First-principles data

At the DFT-r2SCAN level, a (100)-oriented Ni₇Al surface (No. 139) (slab thickness = 7.0 Å) shows a surface energy of 2.52 J/m². At the DFT-PBEsol level, a (101̄0)-oriented Sc₃ZnAl₃Si₂ surface (No. 189) (slab thickness = 5.8 Å) (remark: doubtful) shows a work function of 3.39 eV. At the PET-OMat-S (machine-learned potential) level, neutral tellurium on the vanadium site (Te_V) in V₂Te₃ (No. 167) (30-atom supercell, Te-rich conditions) shows a formation energy of 1.16 eV. At the DFT (LDA) level, Ti₄Ru₃ (No. 148) (remark: doubtful: the average over energy may be far from the value at the Fermi level itself, and can even change the other way) shows a density of states within about 0.4 eV of the Fermi level of 0.694 states/eV per atom. At the AM05 level, Pt substituting for Ni in WNi3 (Pm-3n) (8.33% Pt) shows a density of states within about 0.4 eV of the Fermi level of 0.418 states/eV per atom. According to DFT-r2SCAN, ScTaGa (No. 129) has a volume of 19.3 Å³ per atom. In the lab, bulk CdTe (sphalerite, F-43m) shows a band gap of 1.5 eV (at Γ). At the DFT-r2SCAN level, a (101)-oriented CdTe surface (No. 136) (slab thickness = 11.9 Å) shows a computed smallest direct gap of 1.871 eV. At the DFT-PBEsol level, a (001)-oriented film of Sc₆Ag₅Sn (thickness ≈ 7 Å, indexed as {110} in the underlying cubic cell, Cu substituted for the outermost Ag) shows a work function of 3.50 eV.